CdS/ZnSe0.4375Te0.5625 on InP(001)
functional: HSE06 + spin-orbit coupling
CBO (second layer relative to the first layer): 0.947 eV
VBO (first layer relative to the second layer): -1.146 eV
computed band gap E$_{g}$ of the first layer: 2.092 eV
computed band gap E$_{g}$ of the second layer: 1.893 eV

Hf$_{3}$Ni gate electrode on a-SiO$_{2}$
functional: r2SCAN
remark: a learned potential made the glass
metal gate effective work function: 3.659 eV
workfunction of the detached gate metal: 3.488 eV
W$_{sep}$ (unrelaxed): 3.098 J m-2

Ba(110)/MgO(001) stack
functional: r²SCAN+rVV10 with HSE06 band edges
electron injection barrier: 2.05 eV

LaCu$_{2}$/SiGe(110)
functional: r2SCAN
specific interfacial energy: -0.83 J m-2

LaAlO3/AgTa0.5Sb0.5O3 on LSAT(001)
functional: a dielectric-dependent hybrid + spin-orbit coupling
remark: this method failed a lab check: barrier for electrons
CBO (second layer relative to the first layer): -1.291 eV

CrB/3C-SiC(110)
functional: r2SCAN
specific interfacial energy: 2.78 J m-2

Ta$_{2}$C(10$\bar{1}$0) on a CaO(100) substrate
functional: r²SCAN+rVV10
remark: this method failed a lab check: work of separation
interfacial work of separation: 1.29 J m-2

ZnSnAs$_{2}$(110) on a Ge(110) substrate
functional: r²SCAN+rVV10 with dielectric-dependent hybrid r²SCAN band edges
remark: not checked against measurements
VBO (film relative to the substrate): -0.44 eV
CBO (film relative to the substrate): -0.43 eV